Calculated properties

Task: estimate the transition-state theory on HSE06-D3(BJ)//r²SCAN+rVV10 result for the reaction O-H* + O-POCl2* → (O)2POCl* + HCl (later ligand exchange; following O-H* + POCl3 → O-POCl2* + HCl; the grafted P is bonded to one O of the surface) on amorphous SiO2 with 4.1 OH per nm² (1.45 nm² cell) (remark: r2SCAN+rVV10 missed its lab check on barriers; one patch of a glass that a learned potential made).
Answer: log₁₀ of the first-order rate constant for barrier crossing at 100 °C, in s⁻¹ -14.3, log₁₀ of the first-order rate constant for barrier crossing at 200 °C, in s⁻¹ -8.8, log₁₀ of the first-order rate constant for barrier crossing at 300 °C, in s⁻¹ -5.3 and log₁₀ of the first-order rate constant for barrier crossing at 400 °C, in s⁻¹ -2.8

Task: estimate the transition-state theory on HSE06-D3(BJ)//r²SCAN+rVV10 result for the reaction SiH2Br2(g) → SiH2Br* + Br* (dissociative adsorption; SiH2Br goes to the Si rest atom and Br to the Si adatom) at an adatom and the nearest rest atom (bare Si and bare Si) on clean Si(111)-2×2 with adatoms (1.54 nm² cell) (remark: r2SCAN+rVV10 missed its lab check on barriers; a lower path may exist).
Answer: log10 of the surface reaction rate constant in s⁻¹, starting from the adsorbed state, at 800 °C 10.7 and log10 of the surface reaction rate constant in s⁻¹, starting from the adsorbed state, at 1000 °C 11.0

Task: estimate the transition-state theory on ωB97M-V//r²SCAN+rVV10 with a CCSD(T) cluster correction result for the reaction Ge-H* + ZnEt2 → Ge-Et* + ZnHEt (ligand's swap with surface hydrogen) on Ge(100)-(2×1)-H with singly H-terminated dimer atoms (1.28 nm² cell) (remark: not checked against measurements).
Answer: log10 of the surface reaction rate constant in s⁻¹, starting from the adsorbed state, at 100 °C -10.0, log10 of the surface reaction rate constant in s⁻¹, starting from the adsorbed state, at 200 °C -5.3, log10 of the surface reaction rate constant in s⁻¹, starting from the adsorbed state, at 300 °C -2.3 and log10 of the surface reaction rate constant in s⁻¹, starting from the adsorbed state, at 400 °C -0.1